Calculated properties

LaNb2O6 in C2/m
functional: r2SCAN
ΔE$_{f}$: -3.14 eV per atom

CuBi in P2$_{1}$/c
functional: LDA
ΔE$_{f}$: 0.02 eV per atom

AgGa$_{4}$P$_{3}$Se$_{2}$ in C2
functional: r2SCAN+rVV10
ΔE$_{f}$: -0.48 eV per atom

BaIr$_{2}$Si$_{2}$ in I4/mmm, treated as non-magnetic
functional: r2SCAN
ΔE$_{f}$: -0.63 eV per atom

MnAlSi$_{2}$ in Cmc2$_{1}$
functional: r2SCAN
ΔE$_{f}$: -0.05 eV per atom

HfCoSn in P$\bar{6}$2m
functional: r2SCAN
ΔE$_{f}$: -0.38 eV per atom

Ag$_{2}$Te in P4/nmm, treated as non-magnetic
functional: r2SCAN+rVV10
ΔE$_{f}$: -0.07 eV per atom
measured: Ag2Te (orthorhombic): formation enthalpy = -36 kJ/mol (298 K)

PNTe in P1
functional: r2SCAN+rVV10
ΔE$_{f}$: -0.15 eV per atom

Sr$_{2}$Gd$_{2}$Lu$_{2}$NiTe$_{5}$ in Cm
functional: r2SCAN
ΔE$_{f}$: -1.41 eV per atom

Cu2NiWS6 in P2/c
functional: r2SCAN+rVV10
ΔE$_{f}$: -0.35 eV per atom

MoRu$_{3}$ in P6$_{3}$/mmc
functional: r2SCAN
ΔE$_{f}$: -0.05 eV per atom

Hf$_{2}$WO$_{7}$ in P1
functional: r2SCAN+rVV10
ΔE$_{f}$: -3.22 eV per atom

Sr$_{3}$ScTiO$_{6}$ in R$\bar{3}$c
functional: r2SCAN
ΔE$_{f}$: -3.28 eV per atom

ZnAl$_{2}$GeSe$_{6}$ in P1
functional: r2SCAN+rVV10
ΔE$_{f}$: -0.76 eV per atom

Ba$_{2}$LaNb$_{5}$O$_{15}$ in P4/mbm
functional: r2SCAN
ΔE$_{f}$: -3.16 eV per atom

SrFeO(BO$_{3}$) in Pnma
functional: r2SCAN+U+rVV10
ΔE$_{f}$: -2.57 eV per atom